{"compound": "Hf₅NbN₆", "space_group": "#155", "system": "vanadium replacing hafnium (site 2 of 2), 1/20 substitution", "method": "r2SCAN meta-GGA", "ΔE_sub [eV]": 2.07}
{"compound": "D022 niobium trialuminide", "space_group": "#139", "method": "GGA-PBEsol", "D(E) averaged from about 0.4 eV below to about 0.4 eV above EF [states/eV per atom]": 0.171}
{"compound": "InGa₅S₆", "space_group": "#156", "system": "lead replacing indium (Pb_In), 1/4 substitution", "method": "r²SCAN+D3(BJ)", "a-axis lattice constant [Å]": 3.639, "unit-cell edge length c [Å]": 23.59, "average distance from the dopant site to its 4 nearest neighbors [Å]": 2.674, "change in cell volume per atom [%]": 0.869}
{"compound": "Pb2TiRuO6", "space_group": "Pm", "method": "r²SCAN+D3(BJ)", "remark": "doubtful: the cell and its end members may not have kept one structure", "energy relative to the composition-weighted average of PbRuO₃ and PbTiO₃ in their P21/m forms [meV atom⁻¹]": 30.92}
{"compound": "Mg₂La₃Pt₂AuIn", "space_group": "#38", "system": "(0 1 0) surface, thickness t = 19.7 Å", "method": "HISS", "calculated energy gap [eV]": 0.00}
{"compound": "Hf₆NiTe₂", "space_group": "#157", "system": "neutral hafnium-site vacancy (V_Hf) (11-fold site), cell size N_atoms = 27", "method": "SG4", "D(E) averaged from about 0.4 eV below to about 0.4 eV above EF [states/eV per atom]": 0.691}
{"compound": "Fe₃Ni₄Pd", "space_group": "#65", "method": "optPBE-vdW", "magnetization M [μ_B/atom]": 1.36}
{"compound": "Rb₂ZrBr₆", "space_group": "#225", "system": "(1 1 1) surface, thickness t = 6.1 Å", "method": "GGA-PBEsol", "surface energy [J m⁻²]": 0.06}
{"compound": "CdPbP2", "space_group": "I-42d", "method": "r2SCAN meta-GGA", "K0 [GPa]": 56}
{"compound": "SnGe3Si", "space_group": "Imm2", "system": "neutral Si-on-Ge antisite (site 3 of 6), 30-atom cell, from the pure elements", "method": "r2SCAN meta-GGA", "formation energy [eV]": 0.13}
{"compound": "V₇W₂Mo₂", "space_group": "#12", "method": "GGA-PBEsol", "E_form [eV per atom]": -0.08}
{"compound": "Ba2MgAs2", "space_group": "Ibam", "system": "C substituting for As, 1 in 12", "method": "HSE06 hybrid DFT", "remark": "doubtful: differences from other cells or methods may come from unequal k-meshes, smearings or other settings", "largest local magnetic moment (spin contribution) [Bohr magnetons]": 0.334}
{"compound": "Ti₂Ru₆B", "space_group": "#225", "method": "r2SCAN meta-GGA", "mass per unit volume [g cm⁻³]": 9.773, "⟨dNN⟩ [Å]": 2.221, "a-axis lattice constant [Å]": 7.854, "average distance d_avg from Ti to the 12 nearest atoms [Å]": 2.779}
{"compound": "LaAuSi", "space_group": "#194", "system": "neutral lanthanum self-interstitial (Laᵢ), cell size N_atoms = 24", "method": "optPBE-vdW", "D(E) averaged from about 0.4 eV below to about 0.4 eV above EF [states/eV per atom]": 0.507}
{"compound": "Hg₂ZnCd₃S₂Se₄", "space_group": "#1", "method": "HSE06 hybrid DFT", "volume [Å³/atom]": 26.9}
{"compound": "Nb", "space_group": "Im-3m", "method": "DFT-LDA", "D(E) averaged from about 0.4 eV below to about 0.4 eV above EF [states/eV per atom]": 1.452}
{"compound": "In₃GaNAs₃", "space_group": "#8", "system": "(0 1 0) surface, thickness t = 10.1 Å", "method": "HSE12s", "calculated energy gap [eV]": 0.95}
{"compound": "MgLa₃Al₂", "space_group": "#123", "system": "(1 1 0) surface, thickness t = 7.9 Å", "method": "GGA-PBEsol", "D(E) averaged from about 0.2 eV below to about 0.2 eV above EF [states/eV per atom]": 1.086}
{"compound": "La₃FeC₃", "space_group": "#63", "method": "PBEsol+DMFT", "calculated energy gap [eV]": 0.00}
{"compound": "CaH₄SeO₆", "space_group": "#15", "system": "neutral hydrogen-site vacancy (V_H) (site 1 of 2), cell size N_atoms = 24", "method": "GAM", "net spin magnetic moment per cell [Bohr magnetons]": 0.999, "largest local magnetic moment (spin contribution) [Bohr magnetons]": 0.713}
{"compound": "sodium yttrium oxide", "space_group": "#15", "system": "neutral oxygen-site vacancy (V_O) (6-fold site), vs. pure elements, 32 atoms/cell", "method": "r²SCAN+rVV10", "formation energy [eV]": 7.25}
{"compound": "RuNiSi", "space_group": "#62", "method": "MACE-MPA-0 (machine-learned potential)", "θD from elastic constants [K]": 505.5}
{"compound": "alpha-cristobalite SiO2", "space_group": "P41212", "system": "(001) surface, 10.6 Å film", "method": "SCAN", "ionization energy [eV]": 8.36, "lab value": "SiO2 (amorphous): ionisation energy 9.4 eV"}
{"compound": "Ba5Ca", "system": "(10-10) film, about 13 Å thick ({11-20} on the underlying hexagonal axes)", "method": "GGA-PBEsol", "remark": "doubtful: the cells may differ in a second way, such as a distortion that only some of them made, so their differences needn't come from the stated change", "D(E) averaged from about 0.2 eV below to about 0.2 eV above EF [states/eV per atom]": 1.567}